Within r2SCAN-D4//ωB97X-D3(BJ), the gas-phase ion-pair formation e⁻ + SbH2(NEt2) → SbH(NEt2)⁺ + H⁻ + e⁻ (remark: not checked against measurements) is found to have an E_th (thermochemical, 0 K) of 8.40 eV.
Within PBE0-D3(BJ)//ωB97X-D3(BJ), the gas-phase dissociative ionization e⁻ + VCl3(NHtBu) → VCl2(NHtBu)⁺ + Cl + 2 e⁻ (remark: not checked against measurements) is found to have an E_th (thermochemical, 0 K) of 11.19 eV.
the gas-phase ion-pair formation e⁻ + GeMe2(NMe2) → GeMe2⁻ + NMe2⁺ (rearranged) + e⁻ was studied in ωB97M-V//ωB97X-D3(BJ) (remark: not checked against measurements), where its E_th (thermochemical, 0 K) equals 7.23 eV.
Within PBE0-D3(BJ)//ωB97X-D3(BJ), the gas-phase dissociative electron attachment e⁻ + Mg(tBu)2 → Mg(tBu)⁻ + tBu (remark: not checked against measurements) is found to have an E_th (thermochemical, 0 K) of 0.77 eV.